First-principles data

1. Pb4Bi2Po2S5 (R-3m): r2SCAN+rVV10 theoretical bandgap 0.51 eV
2. Ca2NBr (calcium nitride bromide) (R-3m): r2SCAN theoretical bandgap 2.80 eV
3. Zr7S12 (P-1): r2SCAN theoretical bandgap 0.00 eV
4. Sc2Te1.125S1.875 (Fddd), disordered solid solution: HSE06 theoretical bandgap 1.11 eV
5. BP0.246As0.754 (F-43m), random alloy: HSE06 theoretical bandgap 1.83 eV
6. La2O2Se (P-3m1): r2SCAN theoretical bandgap 2.76 eV
7. Cu0.375Ag0.625GaSe2 (I-42d), disordered solid solution: HSE06 theoretical bandgap 1.31 eV
8. Sr3Fe3Nb0.4Sb0.6Si2O14 (P321), disordered solid solution: HSE06 theoretical bandgap 4.06 eV